First-principles data

We ran r2SCAN+rVV10 on hexagonal TaSi2(0001) grown on cubic Ag(111) and found that its work of separation is 2.59 J m-2, its shortest distance across the interface is 2.63 Å and its CPD is -0.169 eV.

We ran r2SCAN with HSE06 band edges on Zr3Y on amorphous HfO2 (remark: a learned potential made the glass; doubtful) and found that its ΦBp is 4.50 eV.

When the KNbO3/BaTiO3 interface, pseudomorphic on KNbO3(001) is calculated with a dielectric-dependent hybrid + spin-orbit coupling, the valence band offset of KNbO3 with respect to BaTiO3 is -0.143 eV, the calculated energy gap of KNbO3 is 2.89 eV and the calculated energy gap of BaTiO3 is 3.18 eV.

We ran r2SCAN+rVV10 with HSE06 band edges on the rhombohedral Ba3V2O8(01-12)/rhombohedral NaLuS2(10-14) interface and found that its valence band offset of Ba3V2O8 with respect to NaLuS2 is -2.29 eV and its conduction band offset of Ba3V2O8 with respect to NaLuS2 is -0.192 eV.

We ran r2SCAN+rVV10 on cubic InP(111)A grown on hexagonal Na3As(0001), lattice match 2 and found that its work of separation is 0.983 J m-2, its shortest distance across the interface is 2.67 Å and its potential step due to the interface dipole is 2.22 eV.

When Cu4Al intermetallic (#198) is calculated with r2SCAN+rVV10, the work of adhesion Wad on MgO(001) (r2SCAN+rVV10) is 0.89 J m-2, the interface energy γ_int on MgO(001) from r²SCAN+rVV10 is 2.32 J m-2 and the wetting ratio with the (001) surface of MgO calculated using r2SCAN with rVV10 nonlocal correlation is 0.23.

When cubic V3Sb(100) grown on cubic TiC(100) is calculated with r2SCAN+rVV10, the work of separation is 2.86 J m-2, the shortest distance across the interface is 1.94 Å and the CPD is -1.08 eV.

When R-3m RbHoS2(11-20) on P63/mmc MoTe2(0001), fit 2 is calculated with r2SCAN+rVV10 with HSE06 band edges (remark: 4f levels left out), the valence band offset of RbHoS2 with respect to MoTe2 is -0.487 eV and the conduction band offset of RbHoS2 with respect to MoTe2 is 1.46 eV.